Formula; Symmetry; System; Functional; Remark; Net spin on the atom (in its Voronoi cell) [electrons]
diamond cubic Si; Fd-3m; interstitial Ge, charge +1, spin 1/2, about C3v symmetry, nucleus: Ge with 7 Si at 2.46 to 2.71 Å, part of the defect and with the most spin; PBEsol on HSE06 geometries; "this charge is never the stable one; probably depends on the cell's size"; 0.112